Computed values

Q: What does r²SCAN give for Cu₂CdGeTeS₃ (space group Cm)?
A: The temperature coefficient of the conduction band edge at room temperature (fixed lattice) is -0.14 meV/K, the zero-point renormalization of the conduction band minimum at fixed lattice parameters is -28 meV and the CBM renormalization at room temperature without thermal expansion is -56 meV.

Task: estimate the HSE result for the Al 2p3/2 XPS peak of CuPt-ordered Ga₀.₅Al₀.₅As.
Answer: BE relative to the VBM 72.83 eV

Q: What does r²SCAN give for potassium hexahydroxoplumbate(IV) (space group R3̄)?
A: The vibrational frequency with the highest IR intensity is 3425 cm^-1, the intensity of the strongest IR band is 4745 km/mol, the IR intensity summed over all modes is 11624 km/mol and the highest polar longitudinal optical phonon frequency is 3521 cm^-1.

Q: What does r²SCAN+U and HSE06 give for BaV(BO3)2 (space group R-3)?
A: The ion-clamped dielectric constant is 3.81, the ionic permittivity is 11.6, the refractive index n is 1.95, the birefringence Δn is 0.243, the normal-incidence reflectance below the band gap is 0.104 and the electronic contribution to the polarizability is 13.6 Å³ per formula unit.

Q: What does r²SCAN give for KSc(SO₄)₂ (space group P3̄m1)?
A: The first-neighbor distance r(S–O) is 1.44 Å, the first-neighbor distance r(Sc–O) is 2.07 Å and the first-neighbor distance r(K–O) is 2.99 Å.

Task: estimate the r²SCAN + spin-orbit coupling result for conduction-band electrons in lakargiite (calcium zirconate).
Answer: thermopower at room temperature for a doping level of 1e+18 cm⁻³ -495 uV/K, thermopower at room temperature for a doping level of 1e+19 cm⁻³ -301 uV/K, thermopower at room temperature for a doping level of 1e+20 cm⁻³ -144 uV/K and thermopower at room temperature for a doping level of 1e+21 cm⁻³ -86 uV/K

Task: estimate the HSE result for Si₂BP (space group I4̄2d).
Answer: ion-clamped dielectric constant 9.81, refractive index n 3.13, birefringence Δn 0.075, normal-incidence reflectance below the band gap 0.266 and electronic contribution to the polarizability 10.8 Å³ per formula unit

Q: What does r²SCAN give for intermetallic TiMnNiAl (space group F4̄3m) (T = 300 K)?
A: The median mean free path Λ of thermal energy carriers is 40 nm, the median speed of heat-carrying phonons is 3.7 km/s and the median relaxation time τ of the heat carriers is 13 ps.